Simulation summary

## interstitial H in amorphous InGaZnO4 of low density (4.75 g/cm³), 168-atom sample no. 1, Fermi level at the conduction band minimum, against ½H2
hybrid DFT (HSE06) results
remark: a learned potential made the glass; not checked against measurements; includes a lasting rearrangement of the glass
lowest formation energy over all sites for a hydroxyl next to two trapped electrons at charge -1: -0.36 eV

## H_i in a-In-Zn-O (In:Zn = 1:1), sample #7 (162 atoms), Fermi level at the CBM, relative to ½H$_{2}$
hybrid DFT (HSE06) results
remark: a learned potential made the glass; not checked against measurements
lowest defect formation energy over all sites, charge state +1: -1.43 eV
energy of formation at the most favourable site (charge -1, only the hydride included at -1): 0.88 eV

## O vacancy in amorphous In–Ga–Zn–O with a cation ratio In:Ga:Zn of 5:1:3, sample #5 (168 atoms), Fermi level at the CBM, relative to ½O$_{2}$
DFT (r2SCAN) results
remark: a learned potential made the glass; not checked against measurements
lowest defect formation energy over all sites, charge state +2: 1.35 eV

## O vacancy in amorphous In–Ga–Zn–O with a cation ratio In:Ga:Zn of 3:1:1, sample #4 (168 atoms), Fermi level at the CBM, relative to ½O$_{2}$
HISS results
remark: a learned potential made the glass; not checked against measurements
lowest defect formation energy over all sites, charge state +2: 2.90 eV
lowest defect formation energy over all sites, charge state 0: 2.81 eV

## H_i in a-In-Ga-Zn-O (In:Ga:Zn = 2:1:1), sample #5 (171 atoms), Fermi level at the CBM, relative to ½H$_{2}$
DD-PBE0 results
remark: a learned potential made the glass; not checked against measurements
lowest defect formation energy over all sites, charge state +1: -1.08 eV
energy of formation at the most favourable site (charge -1, only the hydride included at -1): 0.54 eV

## interstitial H in amorphous In-Ga-Zn oxide (In:Ga:Zn = 5:1:6), 162-atom sample no. 7, Fermi level at the conduction band minimum, against ½H2
hybrid DFT (HSE06) results
remark: a learned potential made the glass; not checked against measurements
lowest defect formation energy over all sites, charge state +1: -1.27 eV
energy of formation at the most favourable site (charge -1, only the hydride included at -1): 0.78 eV

## H_i in a-In-Ga-Zn-O (In:Ga:Zn = 1:3:6), sample #5 (154 atoms), Fermi level at the CBM, relative to ½H$_{2}$
hybrid DFT (HSE06) results
remark: a learned potential made the glass; not checked against measurements; includes a lasting rearrangement of the glass
lowest formation energy over all sites for a hydroxyl next to two trapped electrons at charge -1: 0.37 eV

## O vacancy in amorphous In–Ga–Zn–O with a cation ratio In:Ga:Zn of 2:1:3, sample #5 (162 atoms), Fermi level at the CBM, relative to ½O$_{2}$
hybrid DFT (HSE06) results
remark: a learned potential made the glass; not checked against measurements
lowest defect formation energy over all sites, charge state +2: 1.75 eV
lowest defect formation energy over all sites, charge state 0: 2.33 eV